DFT results

We ran one-shot HSE06 on r2SCAN+rVV10 orbitals and geometries on a free-standing (100) slab of cubic (Fm-3m) ZrO<sub>2</sub> with 8 cation layers (bare, held to its symmetry) (remark: not checked against measurements; keeps its phase only while its symmetry is held; the k-mesh can miss a band edge) and found that its E<sub>vac</sub> − E<sub>VBM</sub> averaged over both surfaces is 7.70 eV, its χ (mean of both faces) is 3.80 eV and its calculated band-gap energy (counting any surface states) is 3.90 eV. We ran one-shot HSE06 on r2SCAN+rVV10 orbitals and geometries on a substrate-free HfO<sub>2</sub> film 8 cation layers thick, cut parallel to the (112) plane of the tetragonal P42/nmc crystal (indexed on a 3.6 × 3.6 × 5.2 Å cell, with 1 HCl taken up on each face per 36 Å² cell) (remark: not checked against measurements; it may have no barrier to the lower form; sensitive to the arrangement of H; only metastable; the k-mesh can miss a band edge) and found that its E<sub>vac</sub> − E<sub>VBM</sub> averaged over both surfaces is 9.07 eV, its χ (mean of both faces) is 3.10 eV and its calculated band-gap energy (counting any surface states) is 5.96 eV. When an isolated slab with 6 metal-atom layers built from bulk P21/c Hf<sub>0.5</sub>Zr<sub>0.5</sub>O<sub>2</sub> in the (100) orientation (Hf and Zr in alternate planes, with 2 × (O replaced by 2 F) on each face per 27 Å² cell) is calculated with one-shot HSE06 on r2SCAN+rVV10 orbitals and geometries (remark: this method missed its lab check; the k-mesh can miss a band edge), the ionization energy from the bulk VBM averaged over both surfaces is 8.38 eV. We ran HSE06 on r2SCAN+rVV10 geometries on a free-standing brookite TiO<sub>2</sub>(001) slab with 4 cation layers (indexed on a 9.2 × 5.4 × 5.1 Å cell, bare) (remark: this method missed its lab check; the k-mesh can miss a band edge) and found that its ionization energy from the bulk VBM averaged over both surfaces is 8.16 eV.